[HSE12s] Cr2Rh3Zn intermetallic in P4/mmm, tetragonal, (101) surface, 5.7 Å thick film (remark: doubtful: it includes the strain energy of another functional's geometry): surface energy γ = 1.85 J/m2
[r2SCAN] WMoS2Te2, Se-for-S substitution (Se_S) (next to 1 Mo and 2 W) in a sheet, 1 in every 12 substituted: computed widest band gap in the vicinity of the Fermi level = 1.156 eV, computed HOMO-LUMO gap = 1.156 eV
[r2SCAN] platinum silicide (Pt2Si) in P31m, trigonal, Zn-for-Pt substitution (Zn_Pt) (4-fold site), 1 in every 18 substituted: density of states N(E) averaged over approximately EF ± 0.4 eV = 0.138 states/eV per atom
[OFR2] Sr2Cu6As5 in I4/mmm, neutral Sr interstitial, 26-atom cell: density of states N(E) averaged over approximately EF ± 0.4 eV = 0.232 states/eV per atom
[PET-OMat-S (machine-learned potential)] Ti4Ru5Sn intermetallic in P4/mmm, tetragonal, (110) surface, 4.3 Å thick film: surface energy γ = 1.99 J/m2
[LDA] L21 FeCo2Ge, Cr-for-Fe substitution (Cr_Fe), 1 in every 8 substituted (remark: doubtful: it includes the strain energy of another functional's geometry): substitution energy = 0.07 eV
[PBEsol] tungsten tantalum arsenide (WTaAs3) in C2/m, monoclinic: density of states N(E) averaged over approximately EF ± 0.2 eV = 0.420 states/eV per atom
[PBEsol] Ti2Mo3 intermetallic in R-3m, rhombohedral, (11-20) surface, 13.2 Å thick film: workfunction = 4.65 eV
[MS-B86bl] niobium copper telluride (NbCuTe2) in P2_1/m, monoclinic, (001) surface, 20.6 Å thick film: density of states N(E) averaged over approximately EF ± 0.2 eV = 0.296 states/eV per atom
[HISS] rubidium potassium phosphide (RbK2P) in Fm-3m, cubic: computed lowest direct bandgap = 1.931 eV
[HSE06] WIr intermetallic, (110)-oriented film, t_film ≈ 8 Å, surface ∥ parent {100}_cubic, outermost Ir → Pt: computed bandgap energy = 0.00 eV
[LDA] Hf2AsP in R-3m: density of states N(E) averaged over approximately EF ± 0.2 eV = 0.396 states/eV per atom, avg. Fermi velocity vF = 5.713 10⁵ m/s